DFT results

- Ta₂CrMn₃ (space group R3̄m): DFT-PBEsol electronic density of states near the Fermi level (within about 0.4 eV) 1.248 states/eV per atom, spin polarisation of the electronic states near the Fermi level 8.41 %, Hill shear modulus 91.20 GPa, VRH-averaged elastic modulus E 243.8 GPa, single-crystal elastic constant C11 379.0 GPa, single-crystal elastic constant C12 182.3 GPa
- Y₃Pd₃Ag₂ (space group P6₃/mcm): DFT-r2SCAN cell length a 8.412 angstrom, cell length c 5.616 angstrom